Simulation summary

* Cu2AlBS4 [Aem2]: TASK strong-absorption onset (α = 10 μm⁻¹) 3.142 eV, reflectance (589 nm) 21.20 %, RI at 589 nm 2.707, extinction coefficient at 589 nm 0.004, RI at 193 nm 2.497, extinction coefficient at 193 nm 0.856
* BaCuO₄P [I4̄, tetragonal]: PBEsol+D3(BJ) E_form -2.19 eV per atom
* Cu3Ag6In2 [C2/m], on the lattice of Au3Ag6In2: r2SCAN meta-GGA average nearest-neighbor distance 2.837 Å, mean Cu-site bond distance (CN = 12) 2.939 Å
* AsSc₄Se₃ [Cmmm, orthorhombic]: r2SCAN meta-GGA density of electronic states g(E) within roughly 0.2 eV on either side of the Fermi level 0.488 states/eV per atom
* CrReV₈ [C2/m, monoclinic]: vdW-DF-cx computed band gap 0.00 eV
* Pb2CoWO6 [Fm-3m]: DFT (PBEsol) density of electronic states g(E) within roughly 0.2 eV on either side of the Fermi level 0.438 states/eV per atom, DOS spin polarization near EF -99.43 %, largest atomic spin magnetic moment 2.607 Bohr magnetons
* Ni₅Si [P6̄2m, hexagonal]: r2SCAN meta-GGA density of electronic states g(E) within roughly 0.2 eV on either side of the Fermi level 1.190 states/eV per atom
* C₆H₆Cl₆FeO₉Ru₂ [P1̄, triclinic], under 1.5 GPa: r²SCAN+rVV10 net magnetization 0.13 μ_B/atom
* RhTi₈ [I4/mmm, tetragonal]: r²SCAN+D3(BJ) density of electronic states g(E) within roughly 0.2 eV on either side of the Fermi level 1.636 states/eV per atom
* AgCuGeHgTe₄ [I4̄, tetragonal], under uniaxial strain of +1.6% in the [110] direction, other dimensions fixed: HSE06 hybrid DFT computed direct gap Eg,dir 0.165 eV
* As₂Sb₆Sc₃Y₅ [R3̄m, rhombohedral]: PET-OMAD-S+D3(BJ) (machine-learned potential) lowest Γ-point phonon frequency excluding acoustic modes (imaginary reported as negative) 62.87 cm-1
* ordered Hg₀.₄Zn₀.₆Se₀.₄S₀.₂Te₀.₄ [P1, triclinic], P1 ordering, 54% unlike pairs: DFT (PBEsol) configurational energy relative to the ordered Cm structure containing 46% unlike pairs 1.518 meV/atom
* Cs₄IrS₄ [C2/m, monoclinic], uniaxial [100] strain of +1.5%: r2SCAN meta-GGA (remark: not the ground state) net magnetization 0.33 μ_B/atom
* BIn₂N₂Sb [P3m1, trigonal]: r2SCAN meta-GGA (remark: doubtful: it includes the strain energy of another functional's geometry) E_form 0.20 eV per atom
* AlO₄W [Cmmm, orthorhombic], ε_biax = -0.75% in the (001) plane: MACE-MPA-0 (machine-learned potential) (remark: doubtful: it relaxed to a cell whose proportions differ from the given one's by over 8%) elastic strain energy 1.335 meV/atom, average in-plane stress (tensile positive) -2.701 GPa
* Au₃NbS₃Se [R3m, rhombohedral], at the lattice parameters of Ag₃NbS₃Se: PET-OMat-S (machine-learned potential) elastic stiffness constant C44 18.74 GPa, Poisson's ratio from the Hill-averaged bulk and shear moduli 0.273, polycrystalline longitudinal elastic wave velocity vl 2.845 km s⁻¹, transverse sound velocity vt of the polycrystalline aggregate 1.589 km s⁻¹, Debye temperature from elastic constants 172.4 K
* ordered ScBiTe₀.₅Se₀.₅ [P4mm, tetragonal], ε_biax = +2% in the (100) plane: DFT (PBEsol) (remark: doubtful: the cell's symmetry or starting geometry may have kept it from a lower structure) density of electronic states g(E) within roughly 0.2 eV on either side of the Fermi level 0.156 states/eV per atom, elastic strain energy 5.354 meV/atom, average in-plane stress (tensile positive) 1.726 GPa
* Nb₆V [R3̄, rhombohedral]: r2SCAN meta-GGA crystal density 8.317 g/cm3, average nearest-neighbor distance 2.779 Å, lattice constant a 12.20 Å, c-axis lattice parameter 2.829 Å, mean V-site bond distance (CN = 8) 2.793 Å
* Ba₂Lu₂O₅ [C2/m, monoclinic]: r2SCAN meta-GGA median photon energy hν for optical transitions 8.936 eV
* Co₂NiPdRu₄ [Amm2, orthorhombic]: HSE06 hybrid DFT net magnetization 1.26 μ_B/atom
* Au₃CuO₈Rb₄ [Cm, monoclinic], under 1 GPa: r2SCAN meta-GGA (remark: doubtful: two programs disagree under PBEsol) computed band gap 0.98 eV
* Ba2AlAgO4 [P4/mmm]: SevenNet-0 (machine-learned potential) elastic stiffness constant C44 25.07 GPa, Poisson's ratio from the Hill-averaged bulk and shear moduli 0.303, polycrystalline longitudinal elastic wave velocity vl 4.568 km s⁻¹, transverse sound velocity vt of the polycrystalline aggregate 2.427 km s⁻¹, Debye temperature from elastic constants 318.1 K
* BaMgO₆TaY [F4̄3m, cubic]: r2SCAN meta-GGA me* 0.73 mₑ
* FeTa [Pm3̄m, cubic], parallel spins: r2SCAN meta-GGA density of electronic states g(E) within roughly 0.4 eV on either side of the Fermi level 0.700 states/eV per atom, DOS spin polarization near EF 52.19 %, largest atomic spin magnetic moment 1.564 Bohr magnetons
* RuTi₂ [P3̄m1, trigonal]: revTPSS net magnetization 0.33 μ_B/atom
* Ba3CaTa4Ir4 [I4mm], +2.4% uniaxial strain along [100]: OFR2 density of electronic states g(E) within roughly 0.4 eV on either side of the Fermi level 0.835 states/eV per atom
* Co₃Ni₂ [P3̄m1, trigonal]: PET-OMat-S (machine-learned potential) lowest Γ-point phonon frequency excluding acoustic modes (imaginary reported as negative) 44.87 cm-1
* ErIr₄Mg [F4̄3m, cubic]: HSE12s density of electronic states g(E) within roughly 0.2 eV on either side of the Fermi level 0.644 states/eV per atom, DOS spin polarization near EF 27.95 %, largest atomic spin magnetic moment 3.052 Bohr magnetons
* CuO [Cmce]: r²SCAN+rVV10 lattice constant a 3.904 Å, cell length b 5.212 Å, c-axis lattice parameter 7.836 Å, crystal density 6.628 g/cm3, average nearest-neighbor distance 1.962 Å, shortest O–neighbor distance in the first coordination shell 1.962 Å; vs measured: CuO (tenorite, C2/c): density = 6.4 g/cm³
* Zr2NbSn2Se10 [P3m1]: HSE06 hybrid DFT density of electronic states g(E) within roughly 0.4 eV on either side of the Fermi level 0.144 states/eV per atom
* W2IrPt [Pmmm]: DFT-LDA average volume per atom 14.6 Å³/atom
* F₆MoPb [P312, trigonal]: PET-OMat-S (machine-learned potential) energy per atom referenced to the R3̄m structure -37.79 meV/atom